formula	system	method	remark	thermochemical threshold Eth(0 K) [eV]
Cl⁻ + MoFCl4⁺ ion-pair channel of gas-phase MoFCl5 under electron impact	-	ωB97M-V//ωB97X-D3(BJ)	not checked against measurements	6.94
gas-phase dissociative electron attachment e⁻ + Sn(OH)(dmap) → Sn(dmap) + OH⁻	dmap: 1-dimethylamino-2-propoxo	ωB97M-V//ωB97X-D3(BJ)	not checked against measurements	2.46
gas-phase dissociative ionization e⁻ + TiCl(NMe2) → Ti(NMe2)⁺ + Cl + 2 e⁻	-	PBE0-D3(BJ)//ωB97X-D3(BJ)	not checked against measurements	10.97
the gas-phase dissociative ionization e⁻ + SnH2(NH2) → SnH2⁺ (as loosely held pieces) + NH2 + 2 e⁻	-	CCSD(T)//ωB97X-D3(BJ)	not checked against measurements	9.80
gas-phase dissociative electron attachment e⁻ + GeMe3(O2CH) → GeMe3 + O2CH⁻	-	PBE0-D3(BJ)//ωB97X-D3(BJ)	not checked against measurements	1.03
gas-phase dissociative ionization e⁻ + Mo(NMe2)3 → Mo(NMe2)2⁺ + NMe2 + 2 e⁻	-	PBE0-D3(BJ)//ωB97X-D3(BJ)	not checked against measurements	8.85
gas-phase dissociative electron attachment e⁻ + Ir(dmae) → Ir + dmae⁻	dmae: 2-dimethylaminoethoxo	r²SCAN-D4//ωB97X-D3(BJ)	not checked against measurements	1.74
dissociation of an isolated BO(OH) molecule into B(OH) and O⁻ upon capture of a free electron	-	B2GP-PLYP-D3(BJ)//ωB97X-D3(BJ)	not checked against measurements	6.35
the gas-phase dissociative electron attachment e⁻ + HMe-amd → CH3NHC(CH3)NCH2 + H⁻	parent molecule: N,N'-dimethylacetamidine	ωB97M-V//ωB97X-D3(BJ)	not checked against measurements	2.89
Cl⁻ + GeH⁺ ion-pair channel of gas-phase GeHCl under electron impact	-	CCSD(T)//ωB97X-D3(BJ)	not checked against measurements	8.22
dissociation of an isolated CClI2 molecule into CClI and I⁻ upon capture of a free electron	-	ωB97M-V//ωB97X-D3(BJ)	not checked against measurements	-1.21
SiH2Br⁺ formation from gas-phase SiH2ClBr (e⁻ + SiH2ClBr → SiH2Br⁺ + Cl + 2e⁻)	-	PBE0-D3(BJ)//ωB97X-D3(BJ)	not checked against measurements	12.44